First-principles data

formula & system & method & remark & ionization potential (IP) [eV] \\
\hline
GeSb$_2$Se$_2$Te$_2$ & 2D slab & PBEsol & doubtful & 4.4 \\
CaGeBr$_5$Cl & 2D slab & HSE06@PBE & - & 8.0 \\
W$_3$S$_5$Se & 2D slab, +2.25% uniaxial strain along the shortest lattice vector & BLYP & doubtful & 5.2 \\
TiSnF8 & sheet, +1% biaxial strain in its plane & PBE & - & 10.7 \\
BiTeI & 2D slab, both in-plane lattice constants changed by +0.75% & LDA & doubtful & 5.8 \\
Sb$_2$Se$_3$ & 2D slab, at the lattice parameters of Sb$_2$S$_3$ & PBEsol & - & 4.9 \\
BaSb$_2$Te$_4$ & 2D slab, at the lattice parameters of PbSb$_2$Te$_4$ & r²SCAN & - & 5.4 \\
ZrS2 & sheet & PBEsol & - & 6.4 \\